{"formula": "AlNbO4", "sg": "Pnc2", "case": "+2.4% uniaxial strain along [100]", "xc": "hybrid DFT (HSE06)", "calculated band gap [eV]": 4.65}